DFT results

r2SCAN gives the (10$\bar{1}$2) facet of LiPdSb [P6$_{3}$/mmc, no. 194] a work function of 4.31 eV.